{"compound": "non-crystalline SiO2 carrying 4.1 OH per nm² of surface", "system": "C atom (in a molecule with no bond to the surface; bonded to 3 H and Ga; C-Ga 1.98 Å; one of 2 alike) of intact adsorbed GaMe3, adsorbed at an areal density of 0.69/nm²", "method": "PBEsol ΔSCF on r2SCAN+rVV10 geometries", "remark": "not checked against measurements; one small patch, and a learned potential made the glass; the surface is metastable, as it has a lower form", "C 1s CLS (ref.: C bonded to 3 H and Ga in GaMe3 gas) [eV]": -0.51}